Calculated properties

the reaction NH3* + I* → NH2* + HI* on Al/Cu-terminated η2-CuAl(001) (axes b < c < a) by RPBE//rev-vdW-DF2 (remark: not checked against measurements) -> surface reaction energy ΔE, each adsorbate in its own cell 1.44 eV
reaction Ni(dmap)* + H* → Ni* + Hdmap* on Ni/Si-terminated NiSi(010) (axes b < a < c), Hdmap: 1-dimethylamino-2-propanol, dmap: 1-dimethylamino-2-propoxide by rev-vdW-DF2 (remark: this method puts whole depositions too far uphill) -> surface reaction energy ΔE, each adsorbate in its own cell 1.52 eV
elementary step H₂O* → OH* + H* on EtCp-covered Mo(110) (2.3 EtCp nm⁻²), 1.75 nm² cell by RPBE//rev-vdW-DF2 (remark: not checked against measurements) -> surface reaction energy ΔE, each adsorbate in its own cell -1.28 eV
reaction HI* → H* + I* on Rh(111) precovered with 1.3 hfac per nm², 1.57 nm² cell, hfac: hexafluoroacetylacetonate by optB88-vdW//rev-vdW-DF2 (remark: not checked against measurements) -> surface reaction energy ΔE, each adsorbate in its own cell -1.74 eV
*MoOI₄ → *MoI₄ + *O on Mo₅Si₃(110) (Si-terminated) by rev-vdW-DF2 (remark: this method puts whole depositions too far uphill) -> surface reaction energy ΔE, each adsorbate in its own cell -0.27 eV
CH₂CC* → CHCC* + H* on θ-CuAl₂(101) (Al/Cu-terminated) by RPBE//rev-vdW-DF2 (remark: not checked against measurements; the surface itself rearranges) -> surface reaction energy ΔE, each adsorbate in its own cell 0.40 eV
the reaction SiIN(C(CH3)(NCH3))(CH3)* → Me-amd* + SiI* on Co/Si-terminated CoSi2(110), Me-amd: N,N'-dimethylacetamidinate by rev-vdW-DF2 (remark: not checked against measurements) -> surface reaction energy ΔE, each adsorbate in its own cell -0.59 eV
H₂O* → OH* + H* on Cp-precovered Ir(111) (1.9 Cp/nm²), 1.61 nm² cell by optB88-vdW//rev-vdW-DF2 (remark: not checked against measurements; the layer rearranges into a lower form than its reference; the layer has a lower arrangement that the search missed) -> surface reaction energy ΔE, each adsorbate in its own cell -0.02 eV
the reaction CH3CH(CH3)NCHCH* → CH3CH(CH3)N* + C2H2* on Al-terminated Ni2Al3(10-11) by RPBE//rev-vdW-DF2 (remark: not checked against measurements) -> surface reaction energy ΔE, each adsorbate in its own cell -0.19 eV
Cl/Si(100)-(2×1) with Cl-Si-Si-Cl dimers, etch step (*Si)2(*SiCl)SiCl + HCl(g) → (*Si)(*SiCl)SiCl2 + *SiH (HCl breaking the Si-Si back bond; doped with As; As in place of a subsurface Si, two bonds from the site), 1.18 nm² cell by rev-vdW-DF2//r2SCAN+rVV10 (remark: not checked against measurements; a state is metallic, and so sensitive to the k-mesh; for very heavy doping, and the dopant's effect is uncertain by about 0.1 eV; other bonds change too; the product probably lies well above its usual form) -> energy change on forming the product from the separated reactants 0.76 eV